HSE06+D3(BJ)//r2SCAN+rVV10 predicts that a single Fe adatom on uncoated GaAs(110) (without surface reaction) (remark: the same calculation in r2SCAN+rVV10 missed its lab check) has a binding energy relative to the free atom (positive = bound) of 1.96 eV.
r2SCAN+rVV10 gives one Pd atom adsorbed on F-covered TiN(111) (1 ML F at the positions of the next N plane) (without surface reaction) (remark: this method missed its lab check; an idealized termination) a binding energy relative to the free atom (positive = bound) of 1.11 eV.
DFT (PBEsol) gives a single In adatom on bare WC(0001), ending in W (unreacted with the surface) (remark: the same calculation in r2SCAN+rVV10 missed its lab check) a binding energy relative to the free atom (positive = bound) of 2.95 eV.
r2SCAN+rVV10 predicts that an isolated In adatom on clean β-Si₃N₄(0001) (without surface reaction) (remark: this method missed its lab check; the surface is metastable, as it has a lower form) has a binding energy relative to the free atom (positive = bound) of 3.10 eV.
r2SCAN+rVV10 predicts that a single Re adatom on uncoated GaN(101̄0) (without surface reaction) (remark: this method missed its lab check; rests on an intact structure that is metastable against reacting with the surface) has a binding energy relative to the free atom (positive = bound) of 3.26 eV.
HSE06+D3(BJ)//r2SCAN+rVV10 predicts that a single Mn adatom on 1L-MoTe₂ (without surface reaction) (remark: the same calculation in r2SCAN+rVV10 missed its lab check; an atom lies within the surface) has a binding energy relative to the free atom (positive = bound) of 1.79 eV.
RPBE gives a single Bi adatom on Ir(111) (unreacted with the surface) (remark: the same calculation in r2SCAN+rVV10 missed its lab check) a binding energy relative to the free atom (positive = bound) of 3.64 eV.
DFT (PBEsol) predicts that a single Pd adatom on 1L-MoSe₂ (without surface reaction) (remark: the same calculation in r2SCAN+rVV10 missed its lab check) has a binding energy relative to the free atom (positive = bound) of 2.59 eV.